At the r2SCAN on r2SCAN+rVV10 geometries level, a C atom (in C3H7ClSi; bonded to 2 H, C and Si) of the adsorbed product of the step O-Si(nPr)Cl2* + H → O-Si(nPr)Cl* + HCl (earlier: Si(nPr)Cl3 binds at O-H and loses Cl as HCl) on α-cristobalite SiO₂(101) slab with single (Q3) silanols at a coverage of 4.9 nm⁻² (surface coverage 0.61 nm⁻²) (remark: the product may have lower forms) shows a Bader charge of C (ground state) of -0.71 e, a Bader charge of C (with the core hole, counting its charge) of -1.38 e and an adsorbate's gain of Bader electrons with the core hole (which overstates the charge transfer) of 0.10.